Relaxed structures from a DFT study of Ni on Al's site at the threading mixed (a+c) dislocation in AlN (P63mc)

They can include metastable forms and reference structures, such as a clean host or a free molecule. Learned potentials proposed many of the starting structures, and made any amorphous part.

The defect in the dipole's cell (Al335N336Ni, charge -1, net moment 2 μB), relaxed in r2SCAN:
672
Lattice="18.421 -18.8895 1.8583 18.7425 18.8895 -2.6399 0 0 9.9566" pbc="T T T"
N 16.72 11.739 -1.465
N 22.896 11.657 -1.545
Al 27.491 7.233 -1.407
N 19.836 11.698 -1.423
Al 25.94 9.853 -1.268
N 21.56 14.377 -1.277
N 15.345 14.496 -1.323
N 18.479 14.421 -1.235
Al 24.436 7.209 -1.081
Al 13.508 9.95 -1.147
Al 26.069 4.579 -1.048
Al 15.114 7.207 -0.996
Al 22.876 9.873 -0.999
Al 24.462 12.52 -1.018
N 20.385 17.098 -0.97
N 17.301 17.154 -0.957
Al 18.261 7.216 -0.883
Al 21.368 7.203 -0.911
Al 16.658 9.923 -0.937
Al 19.787 9.897 -0.89
Al 15.153 12.658 -0.918
Al 27.886 2.027 -0.782
Al 16.836 4.517 -0.797
Al 19.959 4.519 -0.77
Al 23.037 4.52 -0.845
Al 18.302 12.602 -0.788
Al 21.406 12.571 -0.82
Al 31.391 1.261 -0.689
Al 24.845 1.849 -0.683
Al 29.583 -0.497 -0.554
Al 34.484 0.986 -0.643
Al 18.682 1.819 -0.58
Al 21.769 1.818 -0.608
Al 16.954 15.33 -0.584
Al 20.067 15.283 -0.57
Al 26.669 -0.81 -0.412
N 31.876 4.679 -0.294
Al 18.892 18.007 -0.27
Al 9.438 0.453 -0.072
Al 33.415 3.706 -0.093
N 7.095 4.414 -0.014
N 30.534 -4.238 0.119
Al 28.713 -3.468 0.056
Al 6.547 0.776 0.055
Al 3.489 0.865 0.064
Al 27.206 -6.239 0.169
Al 13.181 -3.683 0.238
N 28.992 4.634 0.334
N 8.838 7.099 0.304
Al 5.429 3.536 0.389
Al 30.403 -6.113 0.55
N 10.377 4.27 0.485
N 27.444 7.247 0.473
N 10.41 9.912 0.456
N 8.72 -4.669 0.636
Al 8.62 3.436 0.604
N 25.901 9.879 0.617
Al 11.771 -6.376 0.713
Al 30.562 3.847 0.74
Al 7.198 6.21 0.702
N 11.968 7.117 0.657
N 7.174 -7.278 0.793
N 26.055 4.559 0.833
N 24.416 7.211 0.806
N 13.527 9.941 0.771
N 32.639 -1.575 0.912
Al 29.024 6.391 0.891
N 15.13 7.192 0.917
N 22.853 9.889 0.893
N 24.414 12.559 0.869
Al 10.259 -9.024 0.98
Al 10.275 -3.88 1.004
N 13.679 4.411 0.967
N 23.044 4.509 1.047
Al 10.366 6.13 1.046
N 18.271 7.209 1.021
N 21.366 7.202 0.985
Al 27.475 9.002 1.043
N 16.668 9.926 0.971
N 19.781 9.906 1.01
N 15.159 12.671 0.99
Al 32.207 -3.431 1.06
N 27.93 1.953 1.103
N 16.856 4.495 1.111
N 19.975 4.506 1.13
N 18.289 12.621 1.115
N 21.374 12.597 1.076
Al 8.746 -6.418 1.206
N 5.822 -4.577 1.168
N 31.403 1.412 1.208
N 24.865 1.825 1.215
Al 11.941 8.98 1.2
N 29.557 -0.537 1.323
N 34.489 1.035 1.264
N 12.5 1.611 1.331
N 15.605 1.763 1.315
N 18.701 1.801 1.323
N 21.788 1.802 1.293
Al 25.985 6.344 1.308
N 20.017 15.319 1.33
N 16.911 15.357 1.32
Al 27.627 3.742 1.388
Al 13.557 6.262 1.421
Al 24.41 8.984 1.372
Al 13.516 11.786 1.372
N 7.792 -1.971 1.5
N 20.523 -0.908 1.528
N 23.603 -0.9 1.505
N 26.662 -0.836 1.481
Al 12.16 3.442 1.543
Al 22.929 6.306 1.543
Al 15.077 9.027 1.465
Al 22.909 11.652 1.543
N 4.722 -1.838 1.607
N 11.317 -1.333 1.634
N 14.351 -0.996 1.637
N 17.438 -0.919 1.569
Al 34.25 -0.805 1.613
Al 24.617 3.632 1.635
Al 16.715 6.317 1.6
Al 19.839 6.313 1.635
Al 18.221 9.016 1.586
Al 21.332 8.991 1.556
Al 16.689 11.732 1.607
N 18.847 18.049 1.628
N 22.322 -14.389 1.712
N 19.206 -14.339 1.728
Al 7.382 -3.752 1.731
N 22.34 -3.619 1.725
Al 31.316 -0.52 1.739
Al 15.322 3.585 1.719
Al 21.55 3.611 1.749
Al 19.826 11.689 1.656
Al 15.243 14.467 1.704
N 19.243 -3.614 1.753
N 25.468 -3.594 1.772
N 9.412 0.484 1.791
Al 18.451 3.614 1.775
N 33.391 3.787 1.778
Al 18.437 14.394 1.834
Al 21.539 14.356 1.805
Al 18.831 -17.982 1.947
N 16.155 -14.268 1.886
N 20.933 -11.687 1.873
N 24.08 -11.737 1.931
N 22.55 -9.021 1.933
N 20.94 -6.318 1.874
N 24.065 -6.324 1.907
N 16.175 -3.634 1.866
N 6.556 0.815 1.945
Al 23.373 0.915 1.928
Al 26.468 0.991 1.861
Al 29.556 1.347 1.89
N 17.838 -11.644 1.974
N 19.432 -8.992 1.96
N 17.845 -6.308 1.963
Al 4.391 -3.647 1.983
N 28.651 -3.479 1.965
Al 14.127 0.835 2.012
N 3.507 0.894 1.963
Al 17.198 0.898 1.991
Al 20.283 0.906 1.971
Al 33.027 2.005 2.026
N 16.346 -8.979 2.134
N 25.695 -9.03 2.054
N 27.217 -6.271 2.076
N 13.155 -3.759 2.105
Al 17.267 17.116 2.114
Al 20.352 17.071 2.104
Al 20.729 -15.3 2.214
N 14.781 -6.342 2.188
Al 19.02 -1.802 2.207
Al 22.105 -1.801 2.175
Al 25.197 -1.767 2.175
Al 28.287 -1.64 2.16
Al 11.172 0.523 2.178
Al 17.662 -15.261 2.295
N 14.772 -11.607 2.251
Al 15.948 -1.824 2.284
Al 9.482 -1.483 2.333
Al 6.337 -1.02 2.28
Al 3.234 -0.928 2.337
N 5.45 3.57 2.296
Al 22.475 -12.618 2.425
Al 20.817 -4.507 2.373
Al 23.936 -4.497 2.386
Al 12.899 -1.969 2.398
Al 19.375 -12.583 2.452
Al 20.987 -9.903 2.512
N 13.271 -8.974 2.453
Al 19.409 -7.199 2.525
Al 22.511 -7.211 2.491
N 30.413 -6.16 2.467
Al 17.743 -4.506 2.454
Al 27.106 -4.417 2.507
N 8.631 3.435 2.492
N 30.424 3.726 2.512
Al 16.321 -12.537 2.644
Al 17.904 -9.88 2.621
Al 24.109 -9.928 2.555
Al 25.654 -7.193 2.592
N 11.719 -6.345 2.592
Al 8.187 1.593 2.65
N 7.224 6.224 2.611
N 11.73 -11.599 2.672
Al 27.251 -9.942 2.749
Al 16.349 -7.203 2.695
Al 14.721 -4.552 2.656
Al 5.104 1.741 2.657
Al 2.019 1.798 2.66
N 10.148 -3.665 2.775
Al 31.965 4.614 2.817
N 28.961 6.364 2.772
Al 14.844 -9.857 2.884
N 10.209 -8.998 2.861
Al 28.805 -7.118 2.856
N 27.427 8.981 2.927
Al 13.299 -12.488 3.045
Al 13.3 -7.211 3.015
Al 30.426 -4.31 3.039
N 32.169 -3.43 2.966
Al 7.098 4.376 3.049
N 10.421 6.126 2.969
N 8.691 -6.365 3.085
Al 11.707 -4.557 3.107
N 11.975 8.964 3.117
N 25.93 6.315 3.194
Al 11.792 -9.858 3.27
N 27.526 3.677 3.253
N 13.586 6.245 3.332
N 24.373 8.969 3.261
N 13.55 11.797 3.281
N 12.144 3.45 3.436
N 22.889 6.283 3.438
Al 8.809 7.093 3.366
N 15.098 9.022 3.375
N 22.894 11.658 3.433
Al 10.266 -7.252 3.454
N 34.21 -0.773 3.505
N 24.55 3.595 3.527
Al 29.097 4.616 3.452
N 16.712 6.302 3.505
N 19.816 6.296 3.535
N 18.221 9.015 3.49
N 21.314 8.984 3.452
Al 10.38 9.922 3.524
N 16.707 11.751 3.515
N 7.284 -3.668 3.597
N 31.291 -0.528 3.61
N 15.301 3.562 3.626
N 21.502 3.581 3.648
Al 10.425 4.304 3.571
Al 27.49 7.233 3.572
N 19.832 11.7 3.555
N 15.287 14.525 3.636
N 18.418 3.589 3.679
Al 11.951 7.136 3.718
Al 25.939 9.853 3.71
N 18.466 14.423 3.738
N 21.556 14.378 3.7
N 18.847 -17.95 3.849
Al 8.837 -4.628 3.754
N 23.319 0.88 3.83
N 26.416 0.956 3.762
N 29.518 1.315 3.777
Al 13.5 9.959 3.836
Al 7.221 -7.261 3.891
N 4.324 -3.602 3.875
N 14.1 0.8 3.907
N 17.16 0.864 3.89
N 20.236 0.873 3.872
N 33.016 2.049 3.904
Al 26.068 4.58 3.93
Al 24.435 7.209 3.897
N 28.234 -1.677 4.048
Al 32.606 -1.687 3.973
Al 13.657 4.458 4.028
Al 15.112 7.211 3.982
Al 16.653 9.929 4.041
Al 22.875 9.873 3.979
Al 24.461 12.52 3.96
N 20.381 17.099 4.006
N 17.293 17.159 4.018
N 20.746 -15.273 4.117
N 18.974 -1.836 4.106
N 22.058 -1.834 4.076
N 25.151 -1.802 4.076
N 11.153 0.553 4.054
Al 23.036 4.521 4.132
Al 18.259 7.218 4.095
Al 21.367 7.204 4.067
Al 19.786 9.898 4.088
Al 15.131 12.672 4.056
N 17.668 -15.228 4.191
N 15.905 -1.863 4.18
N 9.425 -1.381 4.236
N 6.28 -0.967 4.183
N 3.18 -0.882 4.238
Al 27.883 2.026 4.193
Al 16.835 4.518 4.181
Al 19.958 4.52 4.208
Al 18.297 12.605 4.191
Al 21.404 12.571 4.158
N 19.374 -12.563 4.349
N 22.486 -12.597 4.328
Al 5.832 -4.6 4.266
N 17.697 -4.534 4.347
N 20.779 -4.531 4.273
N 23.901 -4.524 4.29
N 12.879 -2.024 4.277
Al 34.47 0.973 4.328
Al 31.385 1.247 4.284
Al 24.84 1.851 4.294
N 20.978 -9.896 4.412
N 19.38 -7.209 4.421
N 22.495 -7.222 4.394
N 27.063 -4.462 4.406
Al 29.562 -0.503 4.434
Al 12.501 1.679 4.401
Al 15.59 1.794 4.39
Al 18.68 1.82 4.398
Al 21.766 1.819 4.371
Al 16.951 15.337 4.392
Al 20.064 15.284 4.406
N 16.305 -12.512 4.53
N 17.882 -9.872 4.513
N 24.115 -9.927 4.462
N 25.65 -7.213 4.504
N 14.658 -4.587 4.54
N 8.136 1.654 4.541
Al 17.358 -17.041 4.574
N 16.304 -7.215 4.584
Al 7.738 -2.045 4.598
Al 17.423 -0.894 4.646
Al 20.504 -0.891 4.605
Al 23.584 -0.881 4.585
Al 26.649 -0.802 4.568
N 1.976 1.841 4.56
N 5.064 1.787 4.557
N 27.274 -9.959 4.666
Al 4.688 -1.87 4.684
Al 11.288 -1.213 4.729
Al 14.338 -0.952 4.713
N 31.877 4.676 4.683
Al 18.891 18.008 4.709
Al 19.243 -14.375 4.81
Al 22.342 -14.419 4.786
N 14.806 -9.859 4.77
N 28.819 -7.148 4.771
Al 19.231 -3.597 4.832
Al 22.321 -3.602 4.8
N 13.258 -12.494 4.922
N 13.243 -7.237 4.899
N 30.295 -4.315 4.904
Al 25.441 -3.572 4.85
Al 9.437 0.453 4.907
Al 33.413 3.699 4.884
Al 16.212 -14.312 4.979
Al 20.948 -11.7 4.952
Al 24.076 -11.747 5
Al 19.445 -8.99 5.041
Al 22.547 -9.017 5.008
Al 17.852 -6.295 5.046
Al 20.934 -6.305 4.951
Al 24.049 -6.306 4.98
N 11.623 -4.636 4.976
Al 16.175 -3.608 4.951
Al 28.588 -3.465 5.033
Al 6.546 0.776 5.033
Al 3.486 0.864 5.042
N 7.094 4.414 4.965
Al 17.873 -11.66 5.061
Al 25.678 -9.024 5.121
Al 27.188 -6.24 5.147
N 11.745 -9.878 5.152
Al 16.375 -8.978 5.223
Al 13.18 -3.683 5.216
Al 14.829 -11.629 5.345
N 10.208 -7.281 5.334
Al 14.803 -6.322 5.283
N 28.996 4.633 5.313
N 8.837 7.099 5.284
Al 5.428 3.536 5.367
N 10.406 9.913 5.44
Al 13.315 -8.987 5.547
Al 30.344 -6.107 5.538
N 10.378 4.27 5.464
N 27.445 7.246 5.451
N 8.719 -4.669 5.614
Al 8.62 3.436 5.582
N 11.969 7.118 5.636
N 25.902 9.879 5.595
Al 11.77 -6.376 5.691
Al 30.565 3.839 5.717
Al 7.198 6.21 5.68
Al 11.79 -11.628 5.771
N 7.173 -7.277 5.772
N 26.054 4.562 5.81
N 24.416 7.212 5.784
N 13.536 9.94 5.751
N 24.415 12.558 5.847
N 32.618 -1.573 5.888
N 13.679 4.412 5.945
Al 29.025 6.39 5.869
N 15.131 7.191 5.895
N 16.67 9.926 5.948
N 22.853 9.888 5.871
Al 10.259 -9.024 5.958
Al 10.274 -3.88 5.983
N 23.043 4.51 6.025
Al 10.367 6.131 6.024
N 18.271 7.209 5.998
N 21.366 7.201 5.963
Al 27.476 9.002 6.021
N 19.783 9.905 5.988
N 15.172 12.687 5.966
N 5.82 -4.577 6.147
N 27.926 1.959 6.078
N 16.856 4.495 6.089
N 19.974 4.506 6.108
N 18.296 12.621 6.094
N 21.378 12.596 6.054
Al 8.746 -6.419 6.184
Al 32.263 -3.384 6.219
N 34.483 1.04 6.235
N 31.398 1.423 6.18
N 24.859 1.831 6.193
Al 11.944 8.985 6.176
N 29.542 -0.52 6.308
N 12.499 1.612 6.309
N 15.605 1.763 6.294
N 18.7 1.801 6.301
N 21.786 1.803 6.271
Al 25.985 6.345 6.286
Al 13.518 11.799 6.34
N 20.033 15.32 6.307
N 16.958 15.364 6.296
Al 27.627 3.746 6.364
Al 13.558 6.263 6.399
Al 15.079 9.026 6.443
Al 24.41 8.984 6.35
N 17.316 -16.999 6.471
N 7.791 -1.971 6.478
N 17.437 -0.919 6.547
N 20.519 -0.908 6.506
N 23.594 -0.898 6.484
N 26.639 -0.811 6.458
Al 12.16 3.442 6.521
Al 22.929 6.306 6.521
Al 21.333 8.99 6.534
Al 22.912 11.651 6.521
N 4.72 -1.838 6.585
N 11.317 -1.333 6.612
N 14.351 -0.996 6.615
Al 34.25 -0.796 6.591
Al 24.615 3.635 6.614
Al 16.715 6.316 6.578
Al 19.84 6.312 6.613
Al 18.222 9.015 6.564
Al 16.694 11.731 6.581
Al 19.83 11.687 6.634
N 18.861 18.052 6.607
N 22.321 -14.39 6.691
N 19.204 -14.341 6.706
Al 7.381 -3.752 6.709
N 19.239 -3.615 6.731
N 22.328 -3.62 6.704
Al 31.301 -0.507 6.72
Al 15.322 3.585 6.697
Al 21.55 3.611 6.728
Al 15.325 14.465 6.731
N 16.174 -3.634 6.844
N 25.431 -3.594 6.754
N 9.411 0.484 6.77
Al 26.461 1.003 6.841
Al 18.451 3.614 6.754
N 33.39 3.788 6.756
Al 18.463 14.393 6.816
Al 21.548 14.355 6.784
Al 18.825 -17.984 6.925
N 16.153 -14.271 6.864
N 20.932 -11.688 6.852
N 24.08 -11.737 6.91
N 19.431 -8.993 6.938
N 22.549 -9.023 6.912
N 17.844 -6.309 6.941
N 20.937 -6.319 6.852
N 24.059 -6.325 6.886
N 28.485 -3.41 6.858
N 6.555 0.815 6.923
N 3.506 0.894 6.941
Al 20.282 0.906 6.949
Al 23.371 0.917 6.907
Al 29.551 1.36 6.87
N 17.837 -11.646 6.953
N 25.694 -9.029 7.032
Al 4.389 -3.647 6.961
Al 14.127 0.835 6.99
Al 17.197 0.898 6.969
Al 33.025 2.008 7.006
N 16.346 -8.98 7.112
N 27.211 -6.261 7.059
N 13.154 -3.759 7.083
Al 28.261 -1.629 7.13
Al 17.287 17.122 7.094
Al 20.361 17.071 7.083
Al 20.728 -15.3 7.193
N 14.772 -11.608 7.23
N 14.781 -6.342 7.167
Al 19.018 -1.803 7.185
Al 22.101 -1.802 7.154
Al 25.191 -1.766 7.151
Al 11.171 0.523 7.156
Al 17.659 -15.264 7.273
Al 15.947 -1.824 7.262
Al 9.482 -1.483 7.311
Al 6.337 -1.02 7.258
Al 3.233 -0.927 7.315
N 5.45 3.57 7.275
Al 19.374 -12.584 7.43
Al 22.475 -12.618 7.403
N 13.271 -8.975 7.431
N 30.423 -6.21 7.434
Al 17.741 -4.506 7.433
Al 20.811 -4.508 7.352
Al 23.922 -4.499 7.367
Al 12.898 -1.969 7.376
Al 20.986 -9.904 7.49
Al 24.109 -9.928 7.533
Al 19.408 -7.2 7.503
Al 22.509 -7.213 7.469
Al 27.096 -4.4 7.49
N 8.631 3.435 7.471
N 30.424 3.725 7.491
Al 16.32 -12.54 7.622
Al 17.903 -9.881 7.599
Al 25.654 -7.191 7.568
N 11.72 -6.345 7.57
Al 14.721 -4.552 7.635
Al 8.187 1.594 7.628
Al 5.104 1.741 7.635
Al 2.018 1.798 7.638
N 7.225 6.226 7.59
N 11.731 -11.6 7.65
Al 27.251 -9.941 7.729
Al 16.348 -7.204 7.674
N 10.21 -8.998 7.839
Al 28.815 -7.104 7.836
N 10.149 -3.665 7.753
Al 31.964 4.615 7.795
N 28.961 6.364 7.75
Al 14.844 -9.858 7.862
N 10.421 6.127 7.947
N 27.427 8.981 7.905
Al 13.299 -12.49 8.022
Al 13.3 -7.211 7.993
Al 7.098 4.377 8.027
N 8.692 -6.365 8.063
Al 11.707 -4.558 8.086
Ni 30.521 -4.275 8.069
N 32.335 -3.337 8.079
N 11.98 8.964 8.094
Al 11.792 -9.859 8.248
N 27.526 3.676 8.23
N 25.931 6.315 8.173
N 24.373 8.968 8.239
N 13.587 6.244 8.31
Al 8.811 7.096 8.344
N 13.573 11.785 8.262
Al 10.266 -7.252 8.432
N 12.144 3.45 8.414
Al 29.097 4.617 8.43
N 22.89 6.283 8.416
N 15.103 9.016 8.354
N 21.316 8.983 8.43
N 34.246 -0.744 8.482
N 24.552 3.594 8.506
Al 10.425 4.304 8.549
N 16.714 6.299 8.484
N 19.818 6.294 8.514
N 18.225 9.011 8.468
Al 10.39 9.928 8.498
N 7.286 -3.668 8.574
N 31.313 -0.504 8.586
N 15.301 3.562 8.604
N 21.503 3.58 8.627
Al 8.838 -4.628 8.731
N 26.423 0.955 8.745
N 18.418 3.588 8.658
Al 11.952 7.136 8.695
N 18.844 -17.949 8.827
N 23.323 0.879 8.809
N 29.524 1.323 8.759
Al 7.222 -7.262 8.869
N 4.33 -3.602 8.852
N 14.1 0.799 8.886
N 17.161 0.864 8.869
N 20.238 0.872 8.85
N 33.024 2.057 8.887
N 28.265 -1.684 9.04
Al 32.654 -1.631 8.971
N 11.154 0.553 9.032
Al 13.657 4.457 9.006
N 20.746 -15.272 9.095
N 18.977 -1.836 9.084
N 22.065 -1.834 9.055
N 25.166 -1.802 9.056
N 17.667 -15.227 9.168
Al 5.836 -4.6 9.244
N 15.906 -1.863 9.159
N 9.426 -1.381 9.214
N 6.283 -0.967 9.161
N 3.186 -0.881 9.216
N 19.374 -12.562 9.327
N 22.487 -12.596 9.306
N 17.699 -4.534 9.326
N 20.785 -4.53 9.253
N 23.921 -4.521 9.275
N 12.879 -2.024 9.255
N 20.979 -9.895 9.39
N 24.118 -9.925 9.441
N 19.382 -7.208 9.399
N 22.499 -7.22 9.373
N 27.136 -4.444 9.419
Al 12.502 1.679 9.379
Al 15.59 1.794 9.368
N 16.305 -12.511 9.508
N 17.882 -9.872 9.491
N 25.662 -7.206 9.483
N 14.659 -4.587 9.519
N 8.137 1.655 9.519
N 1.98 1.842 9.538
N 5.065 1.787 9.535
Al 17.356 -17.04 9.551
N 27.278 -9.953 9.647
N 16.305 -7.215 9.562
Al 7.739 -2.045 9.576
Al 17.425 -0.894 9.624
Al 20.508 -0.891 9.583
Al 23.594 -0.883 9.562
N 14.806 -9.859 9.748
Al 4.692 -1.87 9.662
Al 11.288 -1.213 9.707
Al 14.339 -0.952 9.691
Al 19.242 -14.374 9.788
Al 22.342 -14.418 9.764
N 28.85 -7.123 9.76
Al 19.235 -3.597 9.81
Al 22.331 -3.601 9.779
Al 25.472 -3.567 9.825
N 13.258 -12.494 9.9
Al 20.948 -11.7 9.93
N 13.243 -7.237 9.877
Al 20.937 -6.304 9.93
Al 16.176 -3.608 9.929
Al 16.212 -14.311 9.957
Al 17.873 -11.66 10.039
Al 24.077 -11.746 9.978
Al 19.445 -8.989 10.02
Al 22.548 -9.016 9.986
Al 17.853 -6.295 10.025
Al 24.056 -6.305 9.958
N 11.623 -4.636 9.954
N 11.745 -9.878 10.13
Al 25.681 -9.021 10.1
Al 16.375 -8.978 10.201
Al 14.829 -11.629 10.323
N 10.208 -7.281 10.312
Al 14.803 -6.322 10.261
Al 13.315 -8.987 10.526
Al 11.79 -11.627 10.749
N 17.325 -16.992 11.45
